Calculated properties

Within a mean-field microkinetic model on r2SCAN+rVV10//rev-vdW-DF2 (worse than guessing on published processes), HfSi-on-HfSi(210) thermal ALD (Si-terminated surface, b < c < a) with HfI$_4$ in the first half-cycle and SiH$_3$CH$_3$ in the second (doses: 10 Pa for 2 s then 100 Pa for 10 s, with 5 s purges) (remark: this model missed its lab check; saturation is unsure, as dense layers rebuild the surface; no growth of HfSi, with solid SiC favoured; that may be false, as this functional puts deposition too far uphill) is found to have a net Hf growth per cycle (400 °C) of 0.00 atoms/nm² and a net Si growth per cycle (400 °C) of 0.00 atoms/nm².
HfN thermal ALD with alternating HfCl$_4$ and NH$_3$ pulses, HfCl$_4$ first, on HfN(100) with mixed Hf–N termination (doses: 10 Pa for 2 s then 100 Pa for 10 s, with 5 s purges) was studied in a mean-field microkinetic model on rev-vdW-DF2 (worse than guessing on published processes) (remark: this model missed its lab check; the model lacks some of a nitride's states, so a lack of growth may be false; saturation is unsure, as dense layers rebuild the surface; no growth of HfN; that may be false, as this functional puts deposition too far uphill), where its net Hf growth per cycle (400 °C) equals 0.00 atoms/nm² and its net N growth per cycle (400 °C) equals 0.00 atoms/nm².